DFT results

HgZnSeTe in R3m (-1% biaxial strain in the (10-10) plane) was studied in DFT-PBEsol, where its energy relative to the unstrained cell equals 1.308 meV/atom and its mean in-plane stress, positive in tension equals -0.728 GPa.

tetragonal Ga2NAs in P-4m2 (strained +2.25% in shear between [001] and [110]) was studied in DFT-PBE, where its energy relative to the unstrained cell equals 1.767 meV/atom and its shear stress equals 1.479 GPa.

Li3Cd in Fm-3m (-0.75% uniaxial strain along [111]) was studied in DFT-PBEsol, where its energy relative to the unstrained cell equals 0.169 meV/atom and its uniaxial stress, positive in tension equals -0.304 GPa.

MoAg in Cmmm (+1.2% uniaxial strain along [100]) was studied in MACE-MPA-0 (machine-learned potential), where its energy relative to the unstrained cell equals 0.198 meV/atom and its uniaxial stress, positive in tension equals 0.324 GPa.